Fe5Co4Mn [P4/mmm] by PBEsol → ρ_calc 8.668 g/cc, mean NN distance 2.417 angstrom, a 2.790 angstrom, unit-cell parameter c 14.02 angstrom, average Mn-site bond length (8 nearest neighbors) 2.413 angstrom
NiFe8Pt [Cmmm] by PBEsol → ρ_calc 10.17 g/cc, mean NN distance 2.416 angstrom, a 4.012 angstrom, lattice constant b 19.89 angstrom, unit-cell parameter c 2.867 angstrom, average Ni-site bond length (8 nearest neighbors) 2.475 angstrom
TaCrIrNi [Pmmm] by PBEsol → ρ_calc 15.19 g/cc, mean NN distance 2.634 angstrom, a 3.679 angstrom, lattice constant b 3.771 angstrom, unit-cell parameter c 3.812 angstrom, average Cr-site bond length (12 nearest neighbors) 2.655 angstrom
BaMgAsO4F [C2/c] by HSE06 → ρ_calc 4.677 g/cc, mean NN distance 1.868 angstrom, a 7.082 angstrom, lattice constant b 9.443 angstrom, unit-cell parameter c 7.311 angstrom, conventional unit-cell parameter β 111.8 deg
MnSTe [P-6m2] by r²SCAN+rVV10 (remark: not the ground state) → ρ_calc 5.343 g/cc, mean NN distance 2.568 angstrom, a 3.566 angstrom, unit-cell parameter c 12.11 angstrom, average Mn-site bond length (6 nearest neighbors) 2.568 angstrom
ZnAl5 [Cmmm] by r²SCAN → ρ_calc 3.523 g/cc, mean NN distance 2.805 angstrom, a 3.966 angstrom, lattice constant b 11.98 angstrom, unit-cell parameter c 3.975 angstrom, average Al-site bond length (12 nearest neighbors) 2.814 angstrom
V2WO8 [P1], P1 chemical order, 30% hetero-pairs by r²SCAN → ρ_calc 4.920 g/cc, mean NN distance 1.721 angstrom, a 5.278 angstrom, lattice constant b 5.320 angstrom, unit-cell parameter c 10.13 angstrom
YSiGe [P-6m2], P-6m2 order with 100% unlike pairs by r²SCAN → ρ_calc 5.148 g/cc, mean NN distance 2.676 angstrom, a 4.236 angstrom, unit-cell parameter c 23.62 angstrom
Ti3STe5 [P3m1] by rev-vdW-DF2 → ρ_calc 5.922 g/cc, mean NN distance 2.691 angstrom, a 3.682 angstrom, unit-cell parameter c 19.43 angstrom, average distance from the Ti site to the atoms in its nearest-neighbour shell 2.692 angstrom
GePS [C2/m] by r²SCAN+rVV10 → ρ_calc 3.351 g/cc, mean NN distance 2.252 angstrom, a 13.98 angstrom, lattice constant b 3.199 angstrom, unit-cell parameter c 6.708 angstrom, conventional unit-cell parameter β 116.3 deg
In7GaSb5As3 [P3m1] by r²SCAN → ρ_calc 5.542 g/cc, mean NN distance 2.713 angstrom, a 4.474 angstrom, unit-cell parameter c 29.51 angstrom, average Sb-site bond length (4 nearest neighbors) 2.792 angstrom
Ti2Sn2S7Se [P3m1] by r²SCAN+D3(BJ) → ρ_calc 4.089 g/cc, mean NN distance 2.508 angstrom, a 3.567 angstrom, unit-cell parameter c 23.46 angstrom, average Ti-site bond length (6 nearest neighbors) 2.455 angstrom
Mg4Pt2PdIn [R-3m] by r²SCAN → ρ_calc 8.756 g/cc, mean NN distance 2.712 angstrom, a 4.552 angstrom, unit-cell parameter c 22.47 angstrom, average In-site bond length (8 nearest neighbors) 2.874 angstrom
YOs3B2 [P6/mmm] by r²SCAN → ρ_calc 14.16 g/cc, mean NN distance 2.335 angstrom, a 5.524 angstrom, unit-cell parameter c 3.024 angstrom, average Os-site bond length (4 nearest neighbors) 2.197 angstrom
PtPdHgIn [Pmmm] by r²SCAN → ρ_calc 14.53 g/cc, mean NN distance 2.861 angstrom, shortest Pt–neighbor distance in the first coordination shell 2.861 angstrom
Zr3ReAl3Si2 [P-62m] by r²SCAN → ρ_calc 6.382 g/cc, mean NN distance 2.658 angstrom, a 6.605 angstrom, unit-cell parameter c 4.111 angstrom, average Re-site bond length (9 nearest neighbors) 2.660 angstrom
Hf4CoGa [P4/mcc] by r²SCAN → ρ_calc 12.41 g/cc, mean NN distance 2.669 angstrom, a 6.477 angstrom, unit-cell parameter c 5.375 angstrom, average Co-site bond length (10 nearest neighbors) 2.670 angstrom
Ta5RuGe2 [P-4m2] by r²SCAN → ρ_calc 14.64 g/cc, mean NN distance 2.596 angstrom, a 5.100 angstrom, unit-cell parameter c 5.019 angstrom, average Ta-site bond length (14 nearest neighbors) 2.947 angstrom
MnPtGa2 [P4/mmm] by PBEsol (remark: not the ground state) → ρ_calc 11.79 g/cc, mean NN distance 2.619 angstrom, a 2.788 angstrom, unit-cell parameter c 7.059 angstrom, average Pt-site bond length (12 nearest neighbors) 2.731 angstrom
CsMnVF6 [P-31c] by r²SCAN → ρ_calc 3.484 g/cc, mean NN distance 2.087 angstrom, a 5.517 angstrom, unit-cell parameter c 12.76 angstrom
Sr2NiPdS4 [C2/m] by r²SCAN → ρ_calc 4.309 g/cc, mean NN distance 2.441 angstrom, a 10.05 angstrom, lattice constant b 6.630 angstrom, unit-cell parameter c 5.419 angstrom, conventional unit-cell parameter β 91.43 deg
CdMg7S5Se3 [P3m1] by r²SCAN → ρ_calc 2.909 g/cc, mean NN distance 2.478 angstrom, a 4.095 angstrom, unit-cell parameter c 26.72 angstrom, average Mg-site bond length (4 nearest neighbors) 2.504 angstrom
LaRuCrSi2 [I-4m2] by r²SCAN → ρ_calc 6.420 g/cc, mean NN distance 2.587 angstrom, a 4.165 angstrom, unit-cell parameter c 10.38 angstrom, average Cr-site bond length (4 nearest neighbors) 2.423 angstrom
SrTeSe2 [P4mm] by PBEsol → ρ_calc 5.471 g/cc, mean NN distance 2.886 angstrom, a 5.292 angstrom, unit-cell parameter c 4.045 angstrom, average Sr-site bond length (8 nearest neighbors) 3.330 angstrom